{"formula": "LiSr6La2V3O16", "sg": "P-1", "xc": "r²SCAN+U", "remark": "the magnetic order is undecided", "net magnetic moment [μB per atom]": 0.00}
{"formula": "LiSbTe2", "sg": "P-3m1", "xc": "r²SCAN+rVV10", "net magnetic moment [μB per atom]": 0.00}
{"formula": "Y4GaTe3", "sg": "I-43m", "xc": "DFT-r2SCAN", "net magnetic moment [μB per atom]": 0.00}
{"formula": "GaCrMo2O8", "sg": "Cm", "xc": "r²SCAN+U", "net magnetic moment [μB per atom]": 0.00}
{"formula": "Sr2HfSe4", "sg": "Pbam", "xc": "r²SCAN+rVV10", "net magnetic moment [μB per atom]": 0.00}
{"formula": "Rb2AgVTe2Se2", "sg": "Fdd2", "xc": "r²SCAN+rVV10", "net magnetic moment [μB per atom]": 0.00}
{"formula": "RaBi2Te4", "sg": "R-3m", "xc": "r²SCAN+rVV10", "net magnetic moment [μB per atom]": 0.00}
{"formula": "Co2HfGe", "sg": "Cmcm", "xc": "DFT-r2SCAN", "net magnetic moment [μB per atom]": 0.00}
{"formula": "NaLi2TaSi4O12", "sg": "P21", "xc": "DFT-r2SCAN", "net magnetic moment [μB per atom]": 0.00}
{"formula": "Ca5Zn3Ge4O16", "sg": "P-1", "xc": "DFT-r2SCAN", "net magnetic moment [μB per atom]": 0.00}
{"formula": "Ir2B", "sg": "P63/mmc", "xc": "DFT-r2SCAN", "net magnetic moment [μB per atom]": 0.00}
{"formula": "Rb2NiTeO6", "sg": "P-3m1", "xc": "B3LYP", "net magnetic moment [μB per atom]": 0.00}
{"formula": "MnFe2Co3", "sg": "P4/mmm", "xc": "DFT-r2SCAN", "net magnetic moment [μB per atom]": 2.33}
{"formula": "MgBe12C5N2", "sg": "R-3m", "xc": "r²SCAN+rVV10", "net magnetic moment [μB per atom]": 0.00}
{"formula": "Ti14Ge3N12", "sg": "P-6m2", "xc": "DFT-r2SCAN", "net magnetic moment [μB per atom]": 0.00}
{"formula": "Ag2CdSiS4", "sg": "Pc", "xc": "DFT-r2SCAN", "net magnetic moment [μB per atom]": 0.00}
{"formula": "Be4ZrN4", "sg": "Pnma", "xc": "DFT-r2SCAN", "net magnetic moment [μB per atom]": 0.00}
{"formula": "Mg11Hg4GeTe16", "sg": "P1", "xc": "HSEsol", "net magnetic moment [μB per atom]": 0.00}
{"formula": "Zr3C", "sg": "R-3m", "xc": "DFT-r2SCAN", "net magnetic moment [μB per atom]": 0.00}
{"formula": "chalcopyrite LiAlTe2", "xc": "r²SCAN+rVV10", "net magnetic moment [μB per atom]": 0.00}
{"formula": "Ba3SiO4", "sg": "I4/mcm", "xc": "DFT-r2SCAN", "net magnetic moment [μB per atom]": 0.00}
{"formula": "Tm3Ni6Cu2", "sg": "Im-3m", "xc": "DFT-r2SCAN", "remark": "4f moments left out", "net magnetic moment [μB per atom]": 0.00}
{"formula": "ZrZnPb", "sg": "P63/mmc", "xc": "DFT-r2SCAN", "net magnetic moment [μB per atom]": 0.00}
{"formula": "Zn3BeS4", "sg": "I-42m", "xc": "r²SCAN+rVV10", "net magnetic moment [μB per atom]": 0.00}
{"formula": "SbSi3N3", "sg": "P63mc", "xc": "DFT-HSE06", "net magnetic moment [μB per atom]": 0.00}
{"formula": "Sc8CN3", "sg": "R-3m", "xc": "DFT-r2SCAN", "net magnetic moment [μB per atom]": 0.00}
{"formula": "Li3La4CuO4Te4", "sg": "P-42m", "xc": "DFT-r2SCAN", "net magnetic moment [μB per atom]": 0.00}
{"formula": "ReAu3AlSi", "sg": "P21/m", "xc": "DFT-r2SCAN", "net magnetic moment [μB per atom]": 0.00}
{"formula": "Mg4MnGe3O12", "sg": "R-3", "xc": "r²SCAN+U", "net magnetic moment [μB per atom]": 0.00}
{"formula": "SrCa3Mn8O16", "sg": "P1", "xc": "r²SCAN+U", "net magnetic moment [μB per atom]": 0.00}
{"formula": "K2RuH6", "sg": "Fm-3m", "xc": "r²SCAN+rVV10", "remark": "the magnetic order is undecided", "net magnetic moment [μB per atom]": 0.00}
{"formula": "Mn2Co5Si12", "sg": "P4/mmm", "xc": "DFT-r2SCAN", "net magnetic moment [μB per atom]": 0.00}